formula, system, method, minimum Ag-Ag internuclear distance [Å], minimum Ag–Rh separation [Å], silver solute charge by Bader partitioning [e], additional expansion perpendicular to the boundary plane vs. the clean boundary [Å]
Ag at the Σ11 (113)[1-10] symmetric tilt grain boundary in fcc Rh, "substituting for Rh, 8.35 solute atoms per nm²", r²SCAN, 2.69, 2.72, 0.07, 0.16